Fm-3m Ag(111) on Fm-3m NaH(100) by r2SCAN+rVV10 (remark: this method failed a lab check: work of separation) => work of separation 0.542 J/m²
LaOCl(001) [P4/nmm] deposited on BaSnO<sub>3</sub>(100) [Pm-3m], lattice match 2 by r2SCAN+rVV10 => work of separation 0.349 J/m², shortest distance across 2.91 Å, interface dipole -0.340 eV
ZnSe(110) [F-43m] deposited on Na<sub>2</sub>Se(110) [Fm-3m] by r2SCAN+rVV10 => work of separation 0.479 J/m², shortest distance across 2.48 Å, interface dipole 1.54 eV
Mo<sub>3</sub>Ge(100) [Pm-3n] deposited on Sc<sub>3</sub>InN(100) [Pm-3m] by r2SCAN+rVV10 => work of separation 2.88 J/m², shortest distance across 2.20 Å, contact potential 0.708 eV
Sc<sub>2</sub>Se<sub>3</sub>(001) [Fddd] deposited on BP(110) [F-43m] by r2SCAN+rVV10 => work of separation 0.381 J/m², shortest distance across 2.13 Å, interface dipole -0.693 eV
Cd(0001)/Sr-ended SrHfO<sub>3</sub>(101) interface by r2SCAN+rVV10 (remark: this method failed a lab check: a work of adhesion's change between two substrates) => work of separation 0.690 J/m², work of adhesion (at most twice the metal's surface energy) 0.689 J/m², contact angle 60.1 degrees
KAuO<sub>2</sub>(010) [Pmmm] deposited on ZnTe(100) [F-43m] by r2SCAN+rVV10 => work of separation 0.573 J/m², shortest distance across 2.03 Å, interface dipole -2.96 eV
NbSe<sub>2</sub>(0001) [P6<sub>3</sub>/mmc] deposited on ZnP<sub>2</sub>(001) [P4<sub>3</sub>2<sub>1</sub>2] by r2SCAN+rVV10 (remark: this method failed a lab check: work of separation) => work of separation 0.465 J/m²